Calculated properties

With DFT-r2SCAN, we obtain for the peroxide state of self-trapped holes (charge +2) in amorphous In-Zn oxide with cation ratio In:Zn = 2:1 (mean over sites at the top of the valence band, Fermi level at the conduction band minimum, against the perfect film) (remark: a learned potential made the glass; not checked against measurements, and a related check on crystals missed) a defect formation energy E^f[X^q] for q = +2 of 1.91 eV.
Calculations on an In atom (neighbours O at 2.10, 2.13, 2.13, 2.14 and 2.15 Å; nearest metal Zn at 2.97 Å) in amorphous 2:1:2 indium-gallium-zinc oxide (defect-free, quenched sample 3) with DFT-r2SCAN (remark: not checked against measurements; a learned potential made the glass) yield an initial-state ΔBE(In 1s) vs. the In mean in the defect-free film of -0.26 eV.
Calculations on a Ga atom (bonded to 4 O; 3.70 Å from the defect) at an O vacancy (charge 0; the missing O was bonded to 3 Ga; nearest metals Ga at 1.7 Å, Ga at 1.9 Å, Ga at 3.1 Å, Ga at 3.2 Å and Ga at 3.7 Å) in amorphous-phase Ga2O3 with LAK on r2SCAN geometries (remark: such values missed their lab check; a learned potential made the glass; includes a lasting rearrangement of the glass; the sign means little, as η is near 1) yield a ⁷¹Ga NMR quadrupolar coupling parameter C_Q of 17.7 MHz.
Calculations on the reaction HfBr4* → Hf vacancy + HfBr4(g) at a top Hf atom (originally bonded to 5 F and 1 O) on amorphous HfO2 with 6.7 F per nm² (1.19 nm² cell) with rev-vdW-DF2//r2SCAN+rVV10 (remark: not checked against measurements; a state may be metastable; one patch of a glass that a learned potential made; the surface is metastable, as it has a lower form) yield an energy required for desorption of the etch product of 3.27 eV.